[r2SCAN] substitutional S on the Al sublattice at the Σ5 (310)/[001] STGB in θ-CuAl₂, solute replacing Al at 3.2 Å from the GB plane, coverage of 1 atom per 0.91 nm² (remark: not checked against measurements; the solute relaxes over 1 Å off that site): segregation energy from a substitutional site in bulk CuAl2 (negative if bound) = -0.14 eV